| Compound | Space group | Case | Theory | Remark | Result |
|---|---|---|---|---|---|
| In3PAs2 | C222, No. 21 | - | DFT (r2SCAN) | - | ΔHf -0.38 eV per atom |
| Hf2TiSe4Te2 | P3m1, No. 156 | under biaxial strain of +2.4% in the (0001) plane | PBE+D3(BJ) | doubtful | electronic density of states near the Fermi level (within about 0.2 eV) 0.217 states/eV per atom |
| NiP2S4 | C2/m | on the lattice of NiV2S4 | DFT (PBE) | - | electronic density of states near the Fermi level (within about 0.2 eV) 0.401 states/eV per atom |
| tin cadmium selenide SnCd2Se3 | I4/mmm, No. 139 | - | DFT (r2SCAN) | - | electronic density of states near the Fermi level (within about 0.2 eV) 0.138 states/eV per atom |
| TiNbMo2 | C2/m | +1.5% shear strain between [001] and [010] | DFT (PBE) | - | lowest optical-branch frequency at the BZ center (negative for an imaginary mode) 160.2 cm^-1 |
| KCrS2 | R-3m | - | MACE-MPA-0 (machine-learned potential) | - | Voigt–Reuss–Hill shear modulus 36.31 GPa; Young's modulus (Voigt–Reuss–Hill average) 91.50 GPa; elastic stiffness coefficient c11 124.1 GPa; elastic stiffness coefficient c12 41.88 GPa; elastic stiffness coefficient c13 33.44 GPa; elastic stiffness coefficient c33 108.2 GPa |
| LaOH | Fddd | at 12 GPa | r2SCAN+SOC | - | conduction-band effective mass 0.52 m₀ |
| Bi2RuAlO6 | R-3 | - | DFT (PBEsol) | - | electronic density of states near the Fermi level (within about 0.2 eV) 0.441 states/eV per atom; spin polarisation near the Fermi level -86.29 %; maximum site-projected spin moment 0.718 μ_B |